Task: estimate the DFT-PBEsol result for Si2GeO6 [C2].
Answer: volume 13 Å³/atom

Q: What does r2SCAN-L give for MoW5 [P4/mmm]?
A: The D(E) averaged from about 0.2 eV below to about 0.2 eV above E_F is 0.482 states/eV per atom.